Calculated properties

1. EuZnH4 in Pnma: r2SCAN+U mean spins with what they induce (Eu) 7 μB
2. Na3HfV2S6 in C2/m: DFT (r2SCAN) mean spins with what they induce (V) 2.5 μB
3. K2Cu2MnCl6 in C2/m: r2SCAN+U+rVV10 mean spins with what they induce (Mn) 5 μB
4. ScWMn in Imma: DFT (r2SCAN) mean spins with what they induce (Mn) 1.49 μB
5. HfTiF6 in R-3m: r2SCAN+U mean spins with what they induce (Ti) 2 μB
6. antiperovskite Ti3TlN: DFT (r2SCAN) (remark: With all its spins parallel, the crystal lies 14 meV per spin above this order in r2SCAN, which is far more than in the model. So its spins don't follow the model, and none of these values can be relied on) mean spins with what they induce (Ti) 0.69 μB
7. Co2Pt2GeSi in P4mm: DFT (r2SCAN) mean spins with what they induce (Co) 0.89 μB
8. KGeWO5 in C2/c: r2SCAN+U mean spins with what they induce (W) 1 μB
9. Mg14NiFeO16 in Pmmm: DFT (r2SCAN) mean spins with what they induce (Ni) 1.87 μB, mean spins with what they induce (Fe) 3.88 μB
10. Sc3MoO7 in C2221: r2SCAN+U mean spins with what they induce (Mo) 1 μB
11. CsRbRuO4 in P21/m: DFT (r2SCAN) mean spins with what they induce (Ru) 2 μB
12. ZnV2O4 in I41/a: DFT (r2SCAN) mean spins with what they induce (V) 1.89 μB